Calculated properties

WS₂ (4 layers, AbA BcB CaC BcB from bottom to top), stacking sequence read from the bottom up, capital letters denote anions
functional: LDA
remark: not checked against measurements; the LDA lacks long-range dispersion
interlayer binding energy (per interface): 12.11 meV/Å²